RuCl4/Al(CH3CH(CH2)CH3)3 thermal ALD process for RuAl on Al/Ru-terminated RuAl(110), doses: 10 Pa for 2 s then 100 Pa for 10 s, with 5 s purges / a mean-field microkinetic model on rev-vdW-DF2 (worse than guessing on published processes) (remark: this model missed its lab check; growth from the precursor alone may be false; self-limited growth, off the film's composition, with solid C favoured; the amount may depend on the film's assumed reach) / net GPC (Al, 200 °C): 1.1 atoms/nm² / net GPC (Ru, 200 °C): 0.70 atoms/nm²
hexagonal Ti2AlN (space group P6_3/mmc), Ge at an interstitial site / r²SCAN / QTAIM atomic charge q(Ge): -2.59 e / Ge site moment, m(Ge): 0 Bohr magnetons / defect relaxation volume: 10.7 Å3 / minimum Ge-Al distance: 2.32 angstrom / minimum Ge-Ti distance: 2.75 angstrom
non-crystalline In-Zn oxide of metal composition In:Zn = 1:1, In atom (bonded to 5 O; 2.59 Å from the defect) at interstitial H (charge +1; as a hydroxyl; nearest metals Zn at 2.3 Å, Zn at 2.3 Å, Zn at 2.6 Å, In at 2.6 Å and In at 2.8 Å) / r²SCAN (remark: such values missed their lab check, which had only other elements; a learned potential made the glass) / C_Q(¹¹⁵In): -266 MHz / asymmetry parameter of the nuclear quadrupole interaction: 0.27
TiSi2O6 glass, reaction Ti-O + NH3 → Ti-NH2 + H-O of one molecule with one Ti-O bond, average of 3 typical bonds / r2SCAN+rVV10 (remark: barely checked against measurements; a learned potential made the glass; probably about 0.2 eV too low, to judge by coupled cluster on molecules; the search is unsure in glasses with a metal; at some sites the attacked bond doesn't fully break; at some sites a higher saddle may lie on the way) / reaction barrier measured from the free molecule and the empty glass: 0.99 eV